YPdGe2 [P21/m], (110) surface, 8.6 Å film
functional: r2SCAN+D3(BJ)-ATM
work function: 4.0 eV

K3WS4 [I-43m], neutral S-on-W antisite, 32-atom cell, from the pure elements
functional: DFT (PBEsol)
defect formation energy: 2.4 eV